First-principles data

crystal; space group; system; functional; remark; formation energy [eV]
W2Mo3S6Se4; Cm, No. 8; point defect V_{W}⁰ (next to 3 S and 3 Se), supercell size: 30 atoms, reference: pure elements; PET-OMat-S+D3(BJ) (machine-learned potential); -; 5.2
KAgCl3; C2/c, No. 15; point defect V_{Ag}⁰, supercell size: 30 atoms, reference: pure elements; r²SCAN; doubtful; 2.5
CaYAgCu; F-43m, No. 216; point defect Ca_{Y}⁰, supercell size: 32 atoms, reference: pure elements; HSE; doubtful: it includes the strain energy of another functional's geometry; 0.1
MgHg6Te7; Cm, No. 8; point defect Te_{i}⁰, supercell size: 42 atoms, reference: pure elements; PBEsol+D3(BJ); doubtful: it includes the strain energy of another functional's geometry; 1.0
Al6PAs3Sb2; Pm, No. 6; point defect Li_{i}⁰, supercell size: 24 atoms, reference: pure elements; HSE; doubtful: it includes the strain energy of another functional's geometry; 0.5
Ag4GaSn; C2/m, No. 12; point defect Ag_{i}⁰, supercell size: 24 atoms, reference: pure elements; LDA; doubtful: it includes the strain energy of another functional's geometry; 0.3
In2Ga5As6Sb; R3m, No. 160; point defect O_{i}⁰, supercell size: 42 atoms, reference: pure elements; r2SCAN+D4; doubtful: it includes the strain energy of another functional's geometry; -1.1
NiAs-type MgSe; -; point defect Se_{i}⁰, 36-atom cell, Se-rich growth conditions; LDA; doubtful: it includes the strain energy of another functional's geometry; 1.7
In8P7Sb; R3m; neutral In vacancy (site 7 of 8), 48-atom cell, from the pure elements; MACE-MPA-0+D3(BJ) (machine-learned potential); -; 0.5
Ga2Al3N2P3; P1; neutral Ga vacancy (next to 3 N and 1 P), 30-atom cell, from the pure elements; WC; doubtful: it includes the strain energy of another functional's geometry; 4.3
In4GaAl3N8; Cm, No. 8; point defect V_{Al}⁰ (site 2 of 3), supercell size: 32 atoms, reference: pure elements; GGA-PBEsol; doubtful: the cell, or its vacuum, may be too small for this result; 8.6
U2Ir2Sn; P4/mbm, No. 127; point defect V_{U}⁰, supercell size: 30 atoms, reference: pure elements; r²SCAN; doubtful; 3.1
MgZn3S2Te2; Pm, No. 6; point defect Mg_{Zn}⁰ (site 1 of 3), supercell size: 32 atoms, reference: pure elements; r²SCAN; -; -1.0
Y5Ga2Sn; Fmmm, No. 69; point defect V_{Ga}⁰, supercell size: 32 atoms, reference: pure elements; r²SCAN; -; 2.7
Ga5AlN6; Pmm2, No. 25; point defect F_{i}⁰, supercell size: 48 atoms, reference: pure elements; GGA-PBEsol; -; 0.9
ScNi4Cu; F-43m, No. 216; point defect Cu_{Ni}⁰, supercell size: 24 atoms, reference: pure elements; MACE-MPA-0 (machine-learned potential); -; 0.2